[DFT-r2SCAN] WSi2 (I4/mmm), Cl_i, most stable position, Cl coordination: 2 W + 6 Si, Cl precursor: HCl, by-product: H2 (remark: not checked against measurements): energy of solution ΔE_sol (ZPE not included) = 9.86 eV, solution energy E_sol including zero-point energy = 9.88 eV
[PBEsol on r2SCAN geometries] Pd2Si (P-62m), vacancy-assisted Cr migration, occupying the Pd lattice site, associated with a missing Pd atom (remark: not checked against measurements): impurity–vacancy binding energy (positive if attractive) = 0.06 eV
[PBEsol on r2SCAN geometries] interstitial Nb impurity in hydrogenated silicon nitride dielectric (amorphous SiN:H, [H] = 20 at.%), cell average, taking the minimum-energy configuration from each cell (remark: not checked against measurements; the glass is a bond-switching model; the guest binds to a flaw of the glass in some cells; this method may prefer other sites; inside a band): charge-state transition level (+3/+4) referenced to the VBM = -0.34 eV
[DFT-r2SCAN] (V_O + H) near the interface of GaN(0001) with overlying Al2O3, 4.8 Å into amorphous Al2O3 from interface 1 (Ga face, (0001), of GaN) (remark: one site in one model; includes a wider rearrangement of the stack; the defect moves or rebonds away from this site; a lower structure may be missing; the passivant doesn't stay bonded at the defect; not checked against measurements): ΔE_rxn for passivation at E_F = (E_C + E_V)/2 of GaN (molecular H2 reservoir, negative = exothermic) = 0.44 eV
[DFT-r2SCAN] amorphous In-Ga oxide (In:Ga = 1:5), Ga atom (bonded to 4 O; to 5 O without the defect; 2.59 Å from the defect) at interstitial H (charge -1; as a hydroxyl; nearest metals Ga at 2.3 Å, Ga at 2.5 Å, Ga at 2.6 Å, Ga at 2.7 Å and Ga at 2.7 Å) (remark: not checked against measurements; a learned potential made the glass; metals trap two of the electrons, and in HSE06 such forms are almost never as stable as charge +1; includes a lasting rearrangement of the glass; without the cell's charged background, about 0.2 eV higher per unit of positive charge; with the core hole its sign may differ): Ga 1s BE shift (initial state only) vs. mean Ga BE of the defect-free film = -0.07 eV, initial-state ΔBE(Ga 1s) vs. the same atom without the defect = 0.22 eV
[HSE06 at r2SCAN's lattice] 4H-SiC, pair made of substitutional vanadium on the Si site and interstitial C, 4H polytype, charge +1, C3v symmetry, local vibrational mode: the only one, mainly a stretch of C-C (remark: the ground state's spin is unsure): ν_harm = 1627 cm⁻¹
[DFT-PBEsol] amorphous SiO2 surface with 4.1 OH groups per nm², band of the symmetric C-H stretch of CH2 bonded to C and N (one mode per cell) at the reacting site after the step (O)2Hf(NEtMe)2* + H2O → (O)2Hf(NEtMe)(OH)* + HNEtMe (earlier: Hf(NEtMe)4 binds at O-H and loses NEtMe as HNEtMe, then the grafted group loses NEtMe as HNEtMe to another O-H), slab model with a cell area of 1.5 nm² (remark: not checked against measurements; one small patch, and a learned potential made the glass; the product may have lower forms; rough, from few k-points): IR intensity per cell summed over both in-plane directions = 67 km/mol
[r2SCAN on HSE06 geometries] GaN, Ag_Ga, charge +1, spin 3/2, about C3v symmetry, nucleus: Ga with 4 N at 1.94 to 1.95 Å, 5.52 Å from the atom with the most spin, mean of 3 alike (remark: the isotropic part lacks core polarization; in a test radical the isotropic part was over 25% off the all-electron value): ⁶⁹Ga isotropic hyperfine coupling = -4.36 MHz, axial hyperfine coupling constant b of ⁶⁹Ga (with A∥ = a + 2b) = 0.18 MHz
[LAK ΔSCF on r2SCAN geometries] TiN(111)/orthorhombic Hf0.5Zr0.5O2/TiN(111) stack with 5.6 additional O atoms per nm², added F atom (bonded to 1 Ti at 2.12 Å and 2 Zr at 2.14 to 2.25 Å; 2.1 Å into the orthorhombic Hf0.5Zr0.5O2 from the electrode's outer plane that the polarization points away from) at interstitial F (2.1 Å into the orthorhombic Hf0.5Zr0.5O2 from the electrode's outer plane that the polarization points away from) in a stack (remark: atoms' shifts narrowly missed their lab check; one small model of the interface; the oxide has a head-to-head domain wall; the oxide's binding energies are probably too high): Fermi-level-referenced F 1s binding energy (calibrated with one measured line) = 686.07 eV
[LC-ωPBE-D3(BJ)/SMD//B3LYP-D4] aqueous cleavage of the Sn-O bond of Sn(OH)3-OIn(OH)2(H2O) (a cluster model of an oxide of In, Ga, Zn or Sn, such as IGZO or ITO) by HCl, 1 M pre-complexed etchant, +3 explicit H2O, new metal-ligand bond forms first (remark: this method missed its lab check; includes the metal's uptake of water; the metal may hold too few waters; forms with a further bridge, which can be much lower, were left out): Gibbs free energy of TS2 (Sn–O bond cleavage) relative to the separated reactants at 25 °C = -91.4 kJ mol⁻¹, relative Gibbs energy of the post-reaction complex (25 °C, separated reactants as zero) = -110.3 kJ mol⁻¹
[r2SCAN + Landauer transport] Co substituting for Sc at the Σ11 (113)[1-10] symmetric tilt grain boundary in L12 Al3Sc, 1.81 solute atoms per nm² (remark: this method missed its lab check on pure metals' clean boundaries; the functionals differ widely on the added resistance; what a magnetic solute adds depends strongly on the functional; the functionals differ on the solute's moment; may not be converged): solute-induced increase in specific grain boundary resistance = -0.070 fΩ m², Sharvin-corrected specific resistance = 1.67 fΩ m², mean electron reflectance = 48.9 %, area-normalised Landauer conductance, G/A = 0.2925 ×10¹⁵ S/m²
[DFT-HSE06] β-Ga2O3 (C2/m), Mg_Ga–Sn_Ga complex, most stable geometry for each charge state (remark: not checked against measurements): charge-state transition level (0/+1) referenced to the VBM = 0.51 eV, pressure coefficient of the energy separation from the VBM up to the (+1/0) level = -8 meV/GPa, pressure coefficient of the depth of the (+1/0) charge transition level below the conduction band edge = 54 meV/GPa
[r2SCAN ΔSCF on r2SCAN+rVV10 geometries] bare Cu(110), Si atom (in C3H9Si; bonded to 3 C, and to 2 Cu of the surface) of the adsorbed product of the step SiMe3(NMe2) → SiMe3* + NMe2*, coverage 0.93 per nm² (remark: not checked against measurements; the product may have lower forms): core-level Si 2p3/2 binding-energy shift (relative to Si bonded to N and 3 C in gaseous SiMe3(NMe2), after adding the adsorbate-free surface's work function) = -2.02 eV, initial-state part of the Si 2p3/2 shift (relative to Si bonded to N and 3 C in gaseous SiMe3(NMe2), after adding the adsorbate-free surface's work function) = 0.75 eV, final-state (screening) part of the Si 2p3/2 shift (relative to Si bonded to N and 3 C in gaseous SiMe3(NMe2), after adding the adsorbate-free surface's work function) = -2.77 eV
[DFT-r2SCAN] Na-In codoped zincblende ZnO with 8.33% and 8.33% of the cations replaced, respectively, zero stress, one Zn40Na4In4O48 special quasirandom structure (SQS) (remark: the same calculation in HSE06 missed its lab check): calculated E_gap (counting any defect levels) = 0.80 eV
[r2SCAN+rVV10] otherwise H-covered diamond(110), reaction C2H2(g) → C2H2* (addition to dangling bonds; one C atom bonds to each site) at two top atoms that face each other across a trough (bare C and bare C), 1.07 nm² cell: C-C distance at the transition state (a bond that the reaction forms, shorter of two) = 2.29 Å, C-C distance at the transition state (a bond that the reaction forms, longer of two) = 2.96 Å, lower limit of the transition-state imaginary frequency = 344 cm⁻¹
[DFT (LDA)] polar orthorhombic (Pca21) ZrO2 with Sr on 6.25% of the cation sites and compensating vacancies on 3.12% of the O sites, Zr30Sr2O62 SQS (one configuration), (001) film strained biaxially by -2%, collective polarization reversal, anions crossing the cation planes, Pbcm-mediated (remark: not checked against measurements): activation barrier for ferroelectric switching = 104.9 meV per formula unit, energy difference between the reversed and initial states at fixed dopant positions = 0.0 meV per formula unit, spontaneous polarization P_s (half the switched charge along c) = 62.4 μC/cm2
[r2SCAN+rVV10] adsorbate-free Pt(111), surface Pt atom (bonded to H and 9 Pt; 0.1 Å above the adsorbate-free surface's top heavy atom; one of 3 alike) beside the adsorbed product of the step OMe* → H2C=O* + H* (earlier: OMe is adsorbed alone), adsorption density 0.94 nm⁻² (remark: the program warned about the relaxation's electronic state; the product may have lower forms): interatomic distance between bonded Pt and H atoms = 1.87 Å, d_min(Pt–Pt) = 2.73 Å, largest bonded Pt–Pt distance = 2.87 Å
[PBEsol ΔSCF on r2SCAN+rVV10 geometries] hydroxylated (-111) surface of monoclinic HfO2 with 2.3 terminal and 2.3 bridging OH groups per nm², O atom (bonded to C and Hf; one of 2 alike) of intact adsorbed Hf(OtBu)4, adsorption density 0.57 nm⁻² (remark: not checked against measurements): core-level O 1s binding-energy shift (relative to O bonded to C and Hf in gaseous Hf(OtBu)4) = -0.74 eV
[HSE06-D3(BJ)//r2SCAN+rVV10] otherwise H-terminated Si(001)-(2×1), reaction F* + H* → HF(g) (recombinative desorption) at facing atoms of two dimer rows (Ge-F and Ge-H), computational cell spanning 2.36 nm^2 (remark: not checked against measurements; a state with two lone dangling bonds may have a lower, spin-polarized form): ΔE_rxn (to separated products) = 2.00 eV, ΔE_rxn to the adsorbed products, prior to product desorption = 1.82 eV, desorption energy E_des of the gaseous product = 0.17 eV
[DFT-r2SCAN] bixbyite In2O3 (Ia-3), Ir_In, 6-fold O-coordinated In site, mean distance 2.18 Å, total magnetic moment 3 μB for q = +3 and 2 μB for q = +2 (remark: one charge would lose its carrier to a band; such values missed their lab check): emission bandwidth at 0 K for electron capture by a center of charge +3 = 0.36 eV
[optB88-vdW on rev-vdW-DF2 geometries] bare monoclinic ZrO2(001) substrate, ordered monolayer of the phosphonic acid C4H11O3P (R-PO(OH)2 → RPO3H* + H*, R = butyl, H* on a surface anion) (remark: this kind of calculation missed its lab check; at one density or more, protons moved, so the layer isn't quite the equation's product; at one density or more, includes a rearrangement of the surface): grafting density σ with the lower energy per molecule (tested at 2.48 and 3.73) = 2.48 molecules/nm²
[PBEsol on HSE06 geometries] a-Al2O3-coated a-In3GaZn2O8, O vacancy with added H (charge +1; 0.8 Å into the amorphous In3GaZn2O8 from the interface; nearest its centre are H at 0.0 Å, Al at 1.7 Å and In at 2.0 Å) in a stack (remark: atoms' shifts narrowly missed their lab check; one small model of the interface): defect-induced initial-state Ga 2p CLS of a single atom at 2.8 Å from the centre of the defect = 0.50 eV, defect-induced O 1s XPS binding energy shift in the initial-state approximation, averaged over the 2 atoms forming the lower-valued of 2 sets located 2.9 Å from the center of the defect = 0.41 eV, initial-state O 1s BE shift due to the defect for the atom with the higher of 2 distinct values 2.9 Å from its center = 0.53 eV, defect-induced initial-state Al 2p CLS of a single atom at 3.1 Å from the centre of the defect = 0.30 eV, defect-induced O 1s XPS binding energy shift in the initial-state approximation for the one atom of the lower-valued of 2 types located 3.2 Å from the center of the defect = 0.18 eV, initial-state O 1s BE shift due to the defect for the atom with the higher of 2 distinct values 3.2 Å from its center = 0.34 eV
[r2SCAN+rVV10//rev-vdW-DF2] the reaction O2* → 2 O* on Hf/N-terminated HfN(100) (remark: the same calculation in rev-vdW-DF2 missed its lab check; no saddle was found on the path): top of the proposed energy profile, referenced to the adsorbed reactant = 0.00 eV, barrier along the proposed path, relative to the gas-phase reactant = -4.48 eV
[ωB97X-D3(BJ)] reactant complex of the gas-phase ligand exchange Ni(Me-amd)2 + AlH3 → NiH(Me-amd) + AlH2(Me-amd), singlet; Me-amd: N,N'-dimethylacetamidinate (remark: spin-contaminated): molar entropy at 298 K and 1 bar referenced to the isolated reactants = -156.2 J/(mol K), net charge of the first reactant fragment from Hirshfeld population analysis = 0.33 e
[r2SCAN+rVV10] glassy Y2O3, reaction Y-O + HCl → Y-Cl + H-O of one molecule with one Y-O bond, representative Y–O bond of 2.16 Å, attacked Y 5-coordinated by O, leaving O bonded to 4 Y at 103°, 116° and 137° to the bond, pristine glass before the molecule arrives (remark: a learned potential made the glass): net Bader charge of the yttrium atom under attack = 2.16 e, Bader effective charge of the departing O atom = -1.45 e
[CCSD(T)//ωB97X-D3(BJ)] homogeneous gas-phase protolytic reaction between MoO(NH2)Cl3 and NH3 producing MoO(NH2)2Cl2 and HCl (remark: the same calculation in ωB97M-V missed its lab check on transition metals' reaction enthalpies): ΔH_r(T = 298 K) = 12.0 kJ mol⁻¹
[r2SCAN+rVV10] amorphous GeS2, reaction S-S + H2 → S-H + H-S of one molecule with one S-S bond, at one 2.05 Å bond picked for a low transition state and as typical, with the attacked S bonded to 1 S and 1 Ge, and the leaving S to 1 S and 1 Ge at an angle of 100° to the bond, at the transition state (remark: a learned potential made the glass; other bonds change too): net Bader charge of the sulfur atom under attack = -0.22 e, Bader effective charge of the departing S atom = -0.69 e, q_Bader(attacking H of the molecule) = -0.18 e, AIM charge on the hydrogen atom being transferred = 0.17 e
[r2SCAN+rVV10] hydroxylated MgO(111) with 13.1 μ-OH per nm², etch step *Mg + *OH + HI(g) → *Mg-I + H2O(g) (HI turning OH into H2O), lateral cell size: 0.91 nm²: Mg-I distance in the product between the atoms that were meant to bond = 3.43 Å
[rev-vdW-DF2] Pt(CH3)3Cp adsorbed on Si-terminated PtSi(011) (axes b < a < c) precovered with 2.5 H per nm², 1.58 nm² cell (remark: this method missed its lab check on clean surfaces): formation energy (against Pt(CH3)3Cp(g)) = -0.81 eV, ΔΔE_ads vs. clean surface (positive = weaker binding) = 0.02 eV
[harmonic transition-state theory on rev-vdW-DF2] reaction Ir(EtCp)(cod)* + O* → Ir(cyclo[C(CH2CH2)CHCHCHCH])(cod)* + OH* on Ir(100), cod: 1,5-cyclooctadiene (remark: this method missed its lab check on barriers; an adsorbate's ring lies on the surface, and has nearly left its metal; a lower path, on which other bonds change too, may exist): log10 of the reverse rate constant in s⁻¹ at 300 °C, per site at unit coverages = -22.6
[HSE06 on r2SCAN geometries] Ge (Fd-3m), nickel replacing germanium at the Shockley partial of 90° character, Burgers vector 1/6⟨112⟩, line along ⟨110⟩, glide plane (111), core structure: glide set, with the single-period reconstruction, one defect per 16.1 Å of line (remark: the same calculation in r2SCAN missed its lab check in Si; the clean core has a lower form, which was corrected for; an electronic state is unsure): binding energy to the dislocation in charge state -1 (positive = attractive) = 1.29 eV, binding energy to the dislocation in charge state 0 (positive = attractive) = 1.38 eV
[harmonic transition-state theory on r2SCAN+rVV10//rev-vdW-DF2] SiH3N(CH3)2* → SiH2N(CH3)2* + H* step on Si-terminated CoSi2(111) at a CO precoverage of 3.6 nm⁻², periodic surface cell of 1.12 square nanometres (remark: the same calculation in rev-vdW-DF2 missed its lab check on clean surfaces' barriers; may be too fast, as any rise to the separated fragments isn't counted): log10 of the rate constant of the forward reaction in s⁻¹ at 200 °C = 6.8, log10 of the rate constant of the forward reaction in s⁻¹ at 300 °C = 7.7, log10 of the rate constant of the forward reaction in s⁻¹ at 400 °C = 8.3